{"formula": "W2MoCo3", "sg": "Pmm2", "case": "+2.4% biaxial strain in the (010) plane", "xc": "r2SCAN", "maximum distance from Mo to its first-shell neighbors [Å]": 2.988, "perpendicular strain ε⊥ along the (010) normal [%]": -3.366}